| Compound | Case | Theory | Remark | ETS − EIS [eV] | Reverse activation energy [eV] |
|---|---|---|---|---|---|
| interfacial Si dangling bond with two Si and one O neighbours at SiO₂ on Si₀.₇₅Ge₀.₂₅(001) coherently strained to Si | 0.7 Å into the Si0.75Ge0.25 from interface 2, total charge 0, reaction: Si-F → bare Si + F in a nearby bond | HISS | one path at one site in one model; a lower spin state wasn't relaxed; not checked against measurements | 3.07 | 0.80 |